Calculations on (Zn, Zr) co-doped layered hexagonal GaN with 4.17% Zn and 4.17% Zr on the cation sites, layers held flat (zero stress, one Ga44Zn2Zr2N48 special quasirandom structure (SQS)) with DFT-PBEsol (remark: not checked against measurements) yield an energy relative to the wurtzite phase of 405.4 meV per formula unit.
With DFT-r2SCAN, we obtain for rock salt Al0.67Sc0.33N with Zn on 18.8% of the cation sites and compensating vacancies on 6.25% of the N sites (stress-free, one quasi-random Al23Sc16Zn9N45 cell) (remark: the same calculation in r2SCAN+rVV10 missed its lab check) an energy relative to the wurtzite phase of 91.4 meV per formula unit.
Calculations on layered hexagonal (held flat) Ga0.75Sc0.25N with compensating vacancies on 4.17% of the cation sites and compensating vacancies on 4.17% of the N sites (zero stress, one Ga34Sc12N46 special quasirandom structure (SQS)) with DFT-r2SCAN (remark: not checked against measurements) yield an energy relative to the wurtzite phase of 285.7 meV per formula unit.
With DFT-r2SCAN, we obtain for NaCl-type AlN with Lu substituting 33.3% of the cations (zero stress, one Al32Lu16N48 special quasirandom structure (SQS)) (remark: the same calculation in r2SCAN+rVV10 missed its lab check) an energy relative to the wurtzite phase of 297.7 meV per formula unit.
With DFT (LDA), we obtain for rock salt AlN with Ca on 16.7% of the cation sites and V on 8.33% of the cation sites (stress-free, one quasi-random Al36Ca8V4N48 cell) (remark: the same calculation in r2SCAN+rVV10 missed its lab check) an energy relative to the wurtzite phase of 178.9 meV per formula unit.
Calculations on ZB Al0.67Sc0.33N containing 8.33% gallium (cation basis) (zero stress, one Al28Sc16Ga4N48 special quasirandom structure (SQS)) with DFT (LDA) (remark: not checked against measurements) yield an energy relative to the wurtzite phase of 94.6 meV per formula unit.
With DFT (LDA), we obtain for B1-phase AlN with Mg occupying 4.17% and Zr occupying 4.17% of cation sites (zero stress, one Al44Mg2Zr2N48 special quasirandom structure (SQS)) (remark: the same calculation in r2SCAN+rVV10 missed its lab check) an energy relative to the wurtzite phase of 167.0 meV per formula unit.
With HSE06 on r2SCAN+rVV10 geometries, we obtain for B1-phase GaN with Li occupying 8.33% and Nb occupying 8.33% of cation sites (zero stress, one Ga40Li4Nb4N48 special quasirandom structure (SQS)) (remark: the same calculation in r2SCAN+rVV10 missed its lab check) an energy relative to the wurtzite phase of 601.4 meV per formula unit.
With DFT (LDA), we obtain for ZB AlN containing 25% yttrium (cation basis) (zero stress, one Al36Y12N48 special quasirandom structure (SQS)) (remark: not checked against measurements) an energy relative to the wurtzite phase of 112.8 meV per formula unit.
Calculations on layered hexagonal (held flat) Al0.67Sc0.33N with Lu on 16.7% of the cation sites (stress-free, one quasi-random Al24Sc16Lu8N48 cell) with HSE06 on r2SCAN+rVV10 geometries (remark: not checked against measurements) yield an energy relative to the wurtzite phase of 67.0 meV per formula unit.
With DFT (LDA), we obtain for Ge-substituted AlN in the zinc blende structure, 6.25% of cation sites, charge-balanced by empty cation sites (2.08% of cation sites) (zero stress, one Al44Ge3N48 special quasirandom structure (SQS)) (remark: not checked against measurements) an energy relative to the wurtzite phase of 46.6 meV per formula unit.
Calculations on NaCl-type Al0.75Sc0.25N with La substituting 4.17% of the cations (zero stress, one Al34Sc12La2N48 special quasirandom structure (SQS)) with DFT (LDA) (remark: the same calculation in r2SCAN+rVV10 missed its lab check) yield an energy relative to the wurtzite phase of 175.4 meV per formula unit.
Calculations on Ge-doped layered hexagonal Al0.67Sc0.33N with charge-compensating cation vacancies (Ge on 18.8%, vacancies on 6.25% of cation sites), layers held flat (zero stress, one Al20Sc16Ge9N48 special quasirandom structure (SQS)) with HSE06 on r2SCAN+rVV10 geometries (remark: not checked against measurements) yield an energy relative to the wurtzite phase of 120.8 meV per formula unit.
Calculations on layered hexagonal Al0.75Sc0.25N (layers constrained to be planar) co-doped with 4.17% Zn on the cation sublattice and 4.17% O on the anion sublattice (zero stress, one Al34Sc12Zn2N46O2 special quasirandom structure (SQS)) with DFT (LDA) (remark: not checked against measurements) yield an energy relative to the wurtzite phase of 85.6 meV per formula unit.
With DFT-PBEsol, we obtain for ZB AlN containing 25% lanthanum (cation basis) (zero stress, one Al36La12N48 special quasirandom structure (SQS)) (remark: not checked against measurements) an energy relative to the wurtzite phase of 146.5 meV per formula unit.
With HSE06 on r2SCAN+rVV10 geometries, we obtain for layered hexagonal (held flat) GaN with Ca on 16.7% of the cation sites and Zr on 16.7% of the cation sites (stress-free, one quasi-random Ga32Ca8Zr8N48 cell) (remark: not checked against measurements) an energy relative to the wurtzite phase of 244.5 meV per formula unit.